LaI4 (space group P-1, no. 2) by G₀W₀@r2SCAN => computed band gap by G0W0 2.86 eV
KInF4 (space group Cmcm) by G0W0 for the filled bands (from r2SCAN, with r2SCAN's spin-orbit coupling) => computed band gap by G0W0 9.02 eV, computed excess of G0W0's gap over the width of the top valence bands 3.94 eV, width of the top group of valence bands by G0W0 5.08 eV, computed excess of G0W0's gap over the outer core band's depth -1.48 eV, depth of the outer core band under the valence top by G0W0 10.50 eV, empty range above the outer core band 5.42 eV